HSE06-D3(BJ)//r2SCAN+rVV10 gives the etch step (*Ge)(*GeH)Ge(OH)2 + H2O(g) + H2O(g) → (*GeH)Ge(OH)3 + *GeH + H2O(g) (H2O breaking the Ge-Ge back bond, with a second H2O as the proton's relay; once the site has reacted with 1 H2O) on H-covered Ge(110) with one adatom bound to each topmost Ge (1.36 nm² supercell) (remark: its k-points omit Γ, so the gap may be too wide) a calculated energy gap Eg of the thin slab with its surface states prior to the reaction of 2.39 eV, a slab HOMO energy vs. vacuum before the reaction step of -5.19 eV, a lowest unoccupied orbital energy of the initial slab on the absolute vacuum scale of -2.81 eV, a calculated thin-slab band gap including surface states after the reaction step and removal of any gaseous product of 2.48 eV, a slab HOMO energy vs. vacuum after reaction, with any gas-phase product removed of -5.38 eV and a lowest unoccupied orbital energy ε_LUMO of the slab relative to E_vac (post-step, any volatile product removed) of -2.90 eV.

r2SCAN+rVV10 gives the reaction O-H* + O-Sn(NMe2)3* → (O)2Sn(NMe2)2* + HNMe2 (later ligand exchange; following O-H* + Sn(NMe2)4 → O-Sn(NMe2)3* + HNMe2; the grafted Sn is bonded to one O of the surface) on OH/H-terminated Si(100)-(2×1) (one of each per dimer, all OH on the same side of the dimer row) (1.18 nm² surface cell) (remark: its k-points omit Γ, so the gap may be too wide) a calculated initial band gap Eg of the thin slab with its surface states of 1.53 eV and a calculated band gap Eg of the thin slab with surface states at the transition-state geometry of 1.47 eV.

r2SCAN+rVV10 gives the etch step (*NH)SiF3 + HCl(g) → *NH2 + SiClF3(g) (HCl breaking the last Si-N back bond) on α-cristobalite SiO2(101) surface with 4.9 single silanols/nm² (1.63 nm² supercell) (remark: the reference surface relaxed to a lower form) a calculated energy gap Eg of the thin slab with its surface states prior to the reaction of 6.28 eV and a calculated thin-slab band gap including surface states after the reaction step and removal of any gaseous product of 6.04 eV.

r2SCAN+rVV10 predicts that the etch step (*Si)GeH3 + *Ge-H → *Si + *Ge + GeH4(g) (GeH4 leaving, with a neighbour's H; once the site has reacted with 2 H2) on hydrogen-passivated Si0.5Ge0.5(100)-2×1 surface with a single H bonded to every dimer atom (Ge site, reactant r(Ge-H) = 1.53, 1.53, 1.54 Å and r(Ge-Si) = 2.40 Å, rupture of the 2.40 Å bond, A_cell = 1.22 nm²) (remark: its k-points omit Γ, so the gap may be too wide; may include the relief of strain in an etched pit; one random arrangement of the alloy) has a calculated thin-slab band gap including surface states after the reaction step and removal of any gaseous product of 0.70 eV.